DFT results

With DFT (r2SCAN), we obtain for interstitial F at the Σ5 (310)[001] symmetric tilt grain boundary in fluorite CoSi2 (most stable interstitial site, one solute atom per 0.89 nm²) (remark: not checked against measurements) a solute segregation energy from a bulk interstitial position in CoSi₂ (negative for binding) of -2.51 eV.